First-principles data

At the optB88-vdW//r²SCAN+rVV10 level, MoCl5 adsorbed on a full inhibitor layer of acetic acid (bound by AcOH → C2H3O2* + ½ H2; 7.2 per nm²) on pristine Pt(111) (A = 1.67 nm² per cell) (remark: not checked against measurements; the adsorbed precursor is ionized, so this holds only at about one per cell) shows an energy of molecular adsorption, with negative values meaning bound of -1.36 eV.